compound; space group; theory; density of states within about 0.4 eV of the Fermi level [states/eV per atom]; spin polarisation near the Fermi level [%]; largest spin moment on one atom [μB]
Mn2S4Zn; I41/amd; PW91; 0.547; -69.97; 2.029